Computed values

PBEsol gives SnIn2CdSb4 [Cm] (+1.5% (001) biaxial strain, out-of-plane dimension fixed) (remark: doubtful) a density of states within about 0.2 eV of the Fermi energy of 0.058 states/eV per atom and an E(ε) − E(0) of 4.419 meV per atom.

MACE-MPA-0 (machine-learned potential) predicts that Ag2MgSiS4 [Aem2] has a K_0 of 54 GPa.

PET-OMAD-S (machine-learned potential) predicts that Ta6CN2 [P312] ((10-10) in-plane biaxial strain of +0.8%) has a volume per atom of 13.4 Å^3/atom.

PBE predicts that ordered Sc0.25Ga0.5Al0.25N [Pm] (uniaxial [010] strain of -1%) has an electron effective mass of 0.27 m_0.